Simulation summary

compound & symmetry & case & functional & energy in PBEsol above the mixture of its competing phases [meV per atom] \\
\hline
NaLi2Ba3F9 & P63/mmc & compare: mixture & PBEsol against the same mixture & 48 \\
Heusler Fe$_2$TiGa & - & compare: mixture & PBEsol against the same mixture & -78 \\
Cs$_2$RbCaF$_5$ & #25 & compare: mixture & PBEsol against the same mixture & 18 \\
ThZrO4 & C2/c & compare: mixture & PBEsol against the same mixture & 52 \\
tetragonal LiBO$_2$ & - & compare: mixture & PBEsol against the same mixture & -49 \\
Nb3CN2 & P63/mcm & compare: mixture & PBEsol against the same mixture & 11 \\
Cs3MnF5 & P4/mmm & compare: mixture & PBEsol against the same mixture & 3 \\
YTiB4 & #191 & compare: mixture & PBEsol against the same mixture & 19 \\
Ni$_2$Ta$_6$C$_3$S$_6$ & #164 & compare: mixture & PBEsol against the same mixture & -13 \\
Ba$_2$Pt$_3$O$_8$ & #12 & compare: mixture & PBEsol against the same mixture & 32 \\